Computed values

crystal & space group & case & method & density of states within about 0.2 eV of the Fermi energy [states/eV per atom] \\
\hline
Ga$_{2}$PSb & P4/mmm, #123 & fixed In$_{2}$PSb cell & PBE & 0.729 \\